Simulation summary

According to r²SCAN, BaMn2PN in Cmcm has an avg. Bader vol. (Ba) of 26.7 Å³, an avg. Bader vol. (Mn) of 12.0 Å³, an avg. Bader vol. (P) of 26.6 Å³ and an avg. Bader vol. (N) of 16.4 Å³.
At the r²SCAN level, intermetallic V₄W₅ in C2/m shows an avg. Bader vol. (V) of 10.5 Å³ and an avg. Bader vol. (W) of 18.0 Å³.
At the r²SCAN+rVV10 level, YScH2Br4 in P-6m2 shows an avg. Bader vol. (Y) of 13.4 Å³, an avg. Bader vol. (Sc) of 10.3 Å³, an avg. Bader vol. (H) of 7.1 Å³ and an avg. Bader vol. (Br) of 31.9 Å³.
At the r²SCAN+rVV10 level, LiTlBaBr₄ (lithium thallium barium bromide) in P2₁/m shows an avg. Bader vol. (Li) of 3.6 Å³, an avg. Bader vol. (Tl) of 32.6 Å³, an avg. Bader vol. (Ba) of 27.5 Å³ and an avg. Bader vol. (Br) of 40.0 Å³.
At the r²SCAN level, intermetallic TaNiPdPt in I4̄m2 shows an avg. Bader vol. (Ta) of 12.4 Å³, an avg. Bader vol. (Ni) of 11.7 Å³, an avg. Bader vol. (Pd) of 15.2 Å³ and an avg. Bader vol. (Pt) of 18.1 Å³.
According to r²SCAN, Hf₃Ni₄As₄ (hafnium nickel arsenide) in I4̄2m has an avg. Bader vol. (Hf) of 13.5 Å³, an avg. Bader vol. (Ni) of 14.4 Å³ and an avg. Bader vol. (As) of 22.6 Å³.
At the r²SCAN level, In₂CrS₄ (indium chromium sulfide) in Imma shows an avg. Bader vol. (In) of 17.6 Å³, an avg. Bader vol. (Cr) of 11.2 Å³ and an avg. Bader vol. (S) of 26.6 Å³.
At the r²SCAN+U level, Rb₄MnF₆ (rubidium manganese fluoride) in R3̄c shows an avg. Bader vol. (Rb) of 25.6 Å³, an avg. Bader vol. (Mn) of 9.8 Å³ and an avg. Bader vol. (F) of 16.4 Å³.
At the r²SCAN+rVV10 level, Ag₃Ga₃SiSe₈ in P4̄ shows an avg. Bader vol. (Ag) of 22.8 Å³, an avg. Bader vol. (Ga) of 14.6 Å³, an avg. Bader vol. (Si) of 8.8 Å³ and an avg. Bader vol. (Se) of 31.2 Å³.
According to r²SCAN, Ag4ZnAl7 in P-3m1 has an avg. Bader vol. (Ag) of 20.3 Å³, an avg. Bader vol. (Zn) of 18.1 Å³ and an avg. Bader vol. (Al) of 13.7 Å³.
According to r²SCAN, Mn3Ni12Zn in P4/mmm has an avg. Bader vol. (Mn) of 10.0 Å³, an avg. Bader vol. (Ni) of 11.4 Å³ and an avg. Bader vol. (Zn) of 10.4 Å³.
According to r²SCAN, intermetallic Ca₂Mg₃Zn₄ in Cmce has an avg. Bader vol. (Ca) of 15.8 Å³, an avg. Bader vol. (Mg) of 9.7 Å³ and an avg. Bader vol. (Zn) of 33.5 Å³.